DFT results

GeAs2Te4 [R-3m] was studied in r2SCAN+D4, where its mass density equals 6.29 g/cm3. When it is measured, the density is 6.26 g/cm³ (trigonal, X-ray density).
Within r2SCAN meta-GGA, CN₂Rb₂ [C2/m, #12] is found to have a mass density of 3.39 g/cm3, a formation energy ΔEcp relative to the most competing phases of -286 meV per atom and a cohesive energy of the solid of 4.30 eV atom⁻¹.
Within r2SCAN+rVV10, HgMgSe₄Zn₂ [I4̄2m, #121] is found to have a mass density of 5.62 g/cm3, a formation energy ΔEcp relative to the most competing phases of 28 meV per atom and a cohesive energy of the solid of 2.90 eV atom⁻¹.
double perovskite BiO₆SmSr₂ was studied in HSE06 hybrid DFT, where its mass density equals 6.89 g/cm3 and its formation energy ΔEcp relative to the most competing phases equals -31 meV per atom.